Computed values

- Ba3MoO6 in #14: HSE calculated bandgap energy 3.52 eV
- ZnSc2F8 in #12: HSE calculated bandgap energy 8.33 eV
- Y6Ni2Pd in #71: r²SCAN calculated bandgap energy 0.00 eV
- Na2IrN in #164: HSE calculated bandgap energy 0.00 eV
- Pa(SO4)2I in #164: HSE calculated bandgap energy 1.72 eV
- LaPd2O4 in #88: HSE calculated bandgap energy 0.00 eV
- KHCl2 in I4/mcm: HSE calculated bandgap energy 7.02 eV
- MgTiMoO6 in #102: HSE calculated bandgap energy 2.60 eV
- WO(P2O7) in #12: HSE calculated bandgap energy 3.62 eV
- HfTiSe4 in C2/m: HSE calculated bandgap energy 0.46 eV
- Sc4AuC2As in P-6m2: HSE calculated bandgap energy 0.00 eV
- VAuGa2 in #123: r²SCAN calculated bandgap energy 0.00 eV